Simulation summary

| formula | space group | case | functional | remark | result |
|---|---|---|---|---|---|
| reaction Ni(acac)2* → Ni(acac)* + acac* on Ni/Si-terminated NiSi(111) precovered with 2.6 Si per nm² | - | 1.54 nm² cell, acac: acetylacetonate | rev-vdW-DF2 | this method missed its lab check on clean surfaces' barriers; DFT didn't follow the whole path; it binds differently on the clean surface; the clean surface's value is doubtful | difference in gas-referenced transition-state energy between the covered and clean surfaces (covered − clean) 0.78 eV |
| 2H-AlN | - | nearest-neighbor O_{N}–O_{N} pair, charge +1, spin 1/2, about Cs symmetry, nucleus: O with 4 Al at 1.87 to 2.00 Å, part of the defect, 2.0 Å from the atom with the most spin, mean of 2 alike | DD-PBE0 on HSE06 geometries | this charge is never the stable one | ¹⁷O Fermi contact term -180 MHz; A_dip(¹⁷O) (A∥ = A_iso + 2A_dip) -9.45 MHz; ¹⁷O quadrupolar coupling constant C_Q -0.64 MHz; spin-up minus spin-down electron count in the atom's Voronoi cell 0.095 electrons |
| sublimation Ga2(C12H27O4Si)2(Me)4(s) → Ga2(C12H27O4Si)2(Me)4(g) (C12H27O4Si has SMILES CC(C)(C)O[Si]([O-])(OC(C)(C)C)OC(C)(C)C) | - | molecular crystal, space group Pnn2, 2 formula units per primitive cell, hypothetical packing copied from the Al analogue | rev-vdW-DF2 | this method missed its lab check on differences between like compounds; this functional's sublimation energies depend on the pseudopotentials | electronic energy change on sublimation (no vibrational terms) 160.1 kJ mol⁻¹; molar enthalpy of sublimation at T = 298 K, taken as the electronic sublimation energy minus 2RT 155.1 kJ mol⁻¹; intermolecular cohesive energy (molecules fixed in their crystal conformation) 167.9 kJ mol⁻¹; energy change upon gas-phase geometry optimization of a molecule extracted from the crystal -7.8 kJ mol⁻¹ |
| dried amorphous SiO2, with strained, exposed Si and 1.4 free OH per nm² | - | reaction O-H* + SiH3(NiPr2) → O-SiH3* + HNiPr2 (first ligand exchange), in-plane supercell area of 1.45 nm² | r2SCAN+rVV10 | one patch of a glass that a learned potential made | final length of the Si-O bond formed in the reaction 1.64 Å |
| amorphous Ga-Zn oxide (Ga:Zn = 1:1) | - | O atom (of those within 4 Å) whose 1s level changes most at an O vacancy (charge +2) | HSE06 ΔSCF on r2SCAN geometries | not checked against measurements; a learned potential made the glass; most sites include a lasting rearrangement of the glass | intersite spread in the chemical shift of the O 1s photoelectron binding energy (1σ, 36 sites) 0.61 eV |
| a 4-layer stack of GaSe in AbbA CaaC AccA CaaC stacking | - | sites lettered from the bottom, anions in capitals | rev-vdW-DF2 with spin-orbit coupling | not checked against measurements | vacuum-aligned VBM (upper-side vacuum as zero, at 0.11 of the Γ-to-K path) -5.414 eV; layer-resolved VBM weight (layer 1, numbered bottom to top) 17 %; layer-resolved VBM weight (layer 2, numbered bottom to top) 36 %; layer-resolved VBM weight (layer 3, numbered bottom to top) 33 %; layer-resolved VBM weight (layer 4, numbered bottom to top) 13 %; CBM at Γ vs. vacuum (top surface) -4.390 eV |
| zero-bias junction of FE Hf0.5Zr0.5O2(001) (Pca2_1) with Ti-terminated TiN(111) on both sides | - | film: 8 cation layers of ordered alloy, electrodes: rock-salt TiN strained to film, model: abrupt and single-domain, P reference: cubic fluorite, top interface: 1/2 N added per outermost cation, P direction: away from top | PBEsol on r2SCAN+rVV10 geometries | not checked against measurements; the film became distorted at an interface | through-thickness electric field in the film (positive along P, negative against it) -4.3 MV/cm |
| InP | F-43m | As on P's site at the In core of the 30° Shockley partial, Burgers vector 1/6⟨112⟩, line along ⟨110⟩, glide plane (111), core structure: glide set, with its core atoms paired along the line, one defect per 16.7 Å of line | HSE06 on r2SCAN geometries | not checked against measurements | most stable charge state at the dislocation core with the Fermi level 65% of the way up the gap 0.00 e; equilibrium charge state q in the bulk for E_F = E_VBM + 65% of E_g 0.00 e |
| aqueous cleavage of the Ge-O bond of GeH2(GeH3)-OH (a cluster model of germanium) by water | - | neat H₂O, associative path, 3 added explicit H₂O | ωB97M-V/SMD//B3LYP-D4 | this method missed its lab check | gas-phase electronic contribution to the activation free energy at 25 °C 86.4 kJ mol⁻¹; continuum solvation contribution to the Gibbs energy of activation at 25 °C -25.9 kJ mol⁻¹; ZPE contribution to ΔG‡ at 25 °C -0.2 kJ mol⁻¹; thermal enthalpy contribution to ΔG‡ at 25 °C 0.1 kJ mol⁻¹; −TΔS‡ at 25 °C 41.5 kJ mol⁻¹ |
| AlNi | Pm-3m | vanadium atoms randomly occupying aluminum lattice sites, defect concentration 24% on the Al sublattice, 11.8 per 100 sites overall, FM starting configuration, frozen lattice, orientationally averaged | LDA + Kubo-Greenwood on PBEsol geometries | - | spin-up residual resistivity (spin parallel to the initial moments) 250 μΩ cm; residual electrical resistivity of the down-spin subband alone (initial moments taken as spin up) 230 μΩ cm |
| amorphous In-Zn oxide (In:Zn = 1:2) | - | O atom (of a hydroxyl; neighbours Zn at 2.05 Å (which has 4 O), In at 2.14 Å (5 O); H at 0.965 Å; 0.97 Å from the defect) at interstitial H (charge -1; as a hydroxyl; nearest metals Zn at 2.7 Å, In at 2.7 Å, Zn at 2.8 Å, Zn at 3.1 Å and Zn at 3.1 Å) | HSE06 ΔSCF on r2SCAN geometries | a learned potential made the glass; it may ionize in a larger cell; metals trap two of the electrons, and in HSE06 such forms are almost never as stable as charge +1; includes a lasting rearrangement of the glass; without the cell's charged background, about 0.2 eV higher per unit of positive charge | oxygen 1s core-level binding energy minus its mean value in the film without defects 1.56 eV |
| cubic BN | - | Ni_{B} defect, charge -1, spin 1, about Cs symmetry, nucleus: B with 4 N at 1.51 to 1.59 Å, 2.59 Å from the atom with the most spin, mean of 2 alike | DD-PBE0 on HSE06 geometries | - | a_iso(¹¹B) -1.69 MHz; b(¹¹B) (A∥ = a + 2b) 1.16 MHz; nuclear quadrupole coupling constant of ¹¹B -0.59 MHz; spin-up minus spin-down electron count in the atom's Voronoi cell 0.003 electrons |
| CH3CH2OH(ads) → CH2CH2OH(ads) + H(ads) on Mo(110) at a PF3 precoverage of 3.6 nm⁻² | - | in-plane cell area 1.12 nm² | harmonic transition-state theory on optB88-vdW//rev-vdW-DF2 | the same calculation in rev-vdW-DF2 missed its lab check on clean surfaces' barriers; any barrier to entering the layer is left out | log10 of the reactive uptake coefficient at 300 °C, excluding site blocking by the layer 0.0 |
| (10-14) CoCl2 surface | - | ligand transfer Cl* + H(Me2amd) → Me2amd* + HCl (Me2amd = N,N'-dimethylacetamidinate), which hands Me2amd to a top Co atom (originally bonded to 5 Cl), surface area of 1.49 nm² per cell | r2SCAN+rVV10 | this method missed its lab check on barriers; a lower path may exist; the saddle may be that of another motion | barrier height measured from the adsorbed state 1.67 eV; transition-state energy relative to the separated reactants 0.17 eV; E_a,rev (from the adsorbed products) 0.00 eV |
| amorphous In-Ga-Zn-O (In:Ga:Zn = 1:2:1) | - | Ga atom (bonded to 4 O; 3.10 Å from the defect) at an O vacancy (charge +2; the missing O was bonded to 2 Ga and 1 Zn; nearest metals Ga at 2.5 Å, Zn at 2.7 Å, Ga at 2.7 Å, Ga at 2.9 Å and Ga at 3.1 Å) | HSE06 on r2SCAN geometries | such values missed their lab check; a learned potential made the glass | ⁷¹Ga NMR quadrupolar coupling parameter C_Q 10.4 MHz |
| fluorinated wurtzite ZnO(10-10), with 11.9 F per nm² | - | ligand transfer F* + HfCl4 → Cl* + HfFCl3, which hands Cl to a top Zn atom (originally bonded to 4 F and 1 O), 1.34 nm² cell | ωB97M-V//r2SCAN+rVV10 | not checked against measurements; the surface is metastable, as it has a lower form | lowest bound-state energy found, referenced to the separated reactants -2.67 eV; reaction energy from the strongest-bound state located to the separated products 1.94 eV |